First-principles data

| Compound | Symmetry | System | Method | Remark | Result |
|---|---|---|---|---|---|
| aqueous cleavage of the Si-Si bond of SiF3-SiH2PH2 (a cluster model of phosphorus-doped silicon) by water | - | 3 further explicit waters, in pure water, associative path | LC-ωPBE-D3(BJ)/SMD//B3LYP-D4 | this method missed its lab check; the change with temperature is unreliable | log10 of the Eyring rate per bond in s⁻¹ (80 °C, in pure water) -3.7; log10 of the Eyring rate per bond in s⁻¹ (160 °C, in pure water) -2.2 |
| gaseous AlCl2 | - | name: aluminium dichloride | binary-encounter-Bethe (BEB) theory on G0W0 levels//ωB97X-D3(BJ) | not checked against measurements | electron energy at the peak of the ionization cross section 63 eV |
| rutile SnO2 | P42/mnm | Ga on Sn's site next to Sb on Sn's site, charge +1, spin 1/2, about Cs symmetry, nucleus: Sn with 6 O at 2.07 Å, 4.66 Å from the atom with the most spin | DD-PBE0 on HSE06 geometries | the isotropic part lacks core polarization | isotropic ¹¹⁹Sn hyperfine coupling a 14.4 MHz; axial ¹¹⁹Sn hyperfine coupling b (A∥ = a + 2b) 0.40 MHz |
| amorphous HfO2 with 6.7 OH per 100 Å², then with 1.7 OH per 100 Å² replaced by Cl | - | recoil ejection of Hf from the surface, kick along the outward normal to the Hf atom, which has 6 Hf-O and 1 Hf-Cl bonds to the surface and lies 3.57 Å below the highest atom, 1.19 nm² cell at 0 K, one trajectory after a recoil of 12.68 eV, the departing fragment being the kicked atoms with any ligands that hung on them, less any that have broken away | r²SCAN molecular dynamics | may be off, as the trajectory didn't conserve energy well; a learned potential made the glass | greatest force pulling the departing fragment back 8.44 eV/Å; rise of the departing fragment at the greatest force 0.72 Å |
| HfSiO4 | I41/amd | Ti on Hf's site, charge -2, spin 1, about Cs symmetry, nucleus: O with 1 Si at 1.60 Å, 1 Hf at 2.12 Å and 1 Ti at 2.12 Å, 2.12 Å from the atom with the most spin | HSE06 | - | isotropic ¹⁷O hyperfine coupling a 5.36 MHz; axial ¹⁷O hyperfine coupling b (A∥ = a + 2b) -0.12 MHz; quadrupole coupling eQVzz/h of ¹⁷O -2.70 MHz; field-gradient asymmetry η 0.59; net spin on the atom (in its Voronoi cell) 0.042 electrons; net s spin on the atom (in its PAW sphere) -0.001 electrons |
| initially bare α-quartz SiO2(0001), closed by siloxane bridges, after replacing 4.9 O per nm² by 2 Cl each | - | 1.44 nm² cell | r²SCAN+rVV10 | a rebuilt layer, which a real surface needn't reach | shift of the vacuum level from the unmodified surface (against the potential deep in the slab) 0.07 eV |
| InMe3 adsorbed on fluorinated anatase TiO2(001), with 4.7 terminal F per nm² | - | coverage 0.78 per nm², intact | r²SCAN+rVV10 | not checked against measurements; the real surface's reconstruction is left out; a bond of the surface opens | adsorption energy (negative if bound) -1.19 eV |
| one Re atom on free-standing monolayer 1T-HfS2 with one S vacancy in the upper face | - | where it lands from above, in a periodic sheet of 47 atoms | HSE06+rVV10 on r²SCAN+rVV10 geometries | - | highest filled level relative to the vacuum (on the atom's side) -5.88 eV; lowest empty level relative to the vacuum (on the atom's side) -4.78 eV |
| wet-etch step in which OH⁻(aq) cleaves the Si-Si bond of SiH3-SiH3 (cluster model of Si) | - | 2 further explicit waters, etchant at 1 mol/L, associative path | r²SCAN-D4/SMD//B3LYP-D4 | this method missed its lab check | Gibbs energy of the reactant complex relative to the separated reactants (25 °C) 28.2 kJ/mol; Gibbs energy of the first transition state relative to the separated reactants (Si-O forms, 25 °C) 37.8 kJ/mol; Gibbs energy of the first intermediate relative to the separated reactants (adduct, 25 °C) 26.5 kJ/mol; Gibbs energy of the second intermediate relative to the separated reactants (with the bond broken and a new group on the center, 25 °C) 14.6 kJ/mol; Gibbs energy of the third transition state relative to the separated reactants (H transfer, 25 °C) 8.6 kJ/mol; Gibbs energy of the product complex relative to the separated reactants (25 °C) -78.3 kJ/mol |
| monoclinic ZrO2 | P21/c, No. 14 | N_O–Hf_Zr complex, charge +2, spin 1/2, on the O site with 3 Zr at a mean 2.09 Å, about C1 symmetry, nucleus: Zr with 7 O at 2.03 to 2.29 Å, 3.12 Å from the atom with the most spin | r²SCAN on HSE06 geometries | the isotropic part is numerically unsure by about 3 MHz; the isotropic part lacks core polarization; in a test radical the isotropic part was over 25% off the all-electron value | isotropic ⁹¹Zr hyperfine coupling a -17.3 MHz |
| cubic GaAs | - | V_As–Se_As complex, net spin 1 μB at charge +1 and 0 μB at charge 0 | HISS | one charge is never the lowest (negative U); one vibration describes it poorly; such values missed their lab check | effective phonon energy (charge +1, along the +1/0 configuration coordinate) 10 meV; Huang Rhys factor (charge 0, from the geometry of charge +1) 42; effective phonon energy (charge 0, along the +1/0 configuration coordinate) 11 meV; emission width at 0 K (electron capture at charge +1) 0.08 eV |
| pristine W(110) surface | - | reaction Cl* + AlMe2* → AlMe2Cl (ligand's removal by a reducing agent's fragment; following AlMe2Cl → AlMe2* + Cl*; the grafted Al is bonded to four W of the surface), 1.13 nm² cell | transition-state theory on r²SCAN+rVV10 | not checked against measurements; the products lie above the transition state; the starting surface has a lower form | log10 of the rate constant of crossing the barrier in s⁻¹ (100 °C) 6.2; log10 of the rate constant of crossing the barrier in s⁻¹ (200 °C) 7.5; log10 of the rate constant of crossing the barrier in s⁻¹ (300 °C) 8.3; log10 of the rate constant of crossing the barrier in s⁻¹ (400 °C) 8.9 |